First-principles data

## NaAcS2 in #166
r2SCAN results
ρ: 4.75 g/cm^3
energy above the convex hull of competing phases: 8 meV atom⁻¹
energy of cohesion: 4.73 eV per atom

## rock-salt baria in #225
r2SCAN+rVV10 results
calculated E_g: 2.27 eV
lab value: band gap 4.0 eV (rocksalt)

## Pa5Bi3Sb in #193
r2SCAN+rVV10 results
atomic volume: 27.0 Å³/atom

## Tl4SrV2O8 in I41/a
G0W0 with spin-orbit coupling results
calculated E_g: 4.35 eV

## CrSeS in #12
r2SCAN+rVV10 results
ρ: 4.74 g/cm^3
energy above the convex hull of competing phases: 33 meV atom⁻¹
energy of cohesion: 3.96 eV per atom

## Sr2CaMgSn2 in P42/nmc
HSE06 results
calculated E_g: 0.68 eV

## LiY(CN2)2 in Pbcn
HSE06 results
calculated E_g: 4.68 eV

## KNa2H3 in #12
r2SCAN+rVV10 results
atomic volume: 16.4 Å³/atom

## TiSCl in #59
r2SCAN results
transparency bandwidth above the lowest plasmon energy: 0.00 eV
width of the hyperbolic energy window: 1.41 eV
metric chroma (C*): 5
CIELAB lightness: 55
color coordinate a*: -2
b*: -5

## Pb3O2(OH)2 in #15
r2SCAN+rVV10 results
ρ: 8.32 g/cm^3
energy of cohesion: 4.01 eV per atom
lab value: Pb3O2(OH)2 (P-421c): density 7.592 g/cm³ (given as specific gravity)

## Zr3Ga5 in Cmcm
r2SCAN results
atomic volume: 17.7 Å³/atom

## BaMg2Ag4Si2 in #123
r2SCAN results
r2SCAN resistivity of a square wire of width 8 nm at 300 K: 29.0 micro-ohm cm